Cu<sub>2</sub>AlGaO<sub>4</sub>(11-20) surface [#164] (5.9 Å film) was studied in PBE+D3(BJ), where its electron affinity equals 3.92 eV.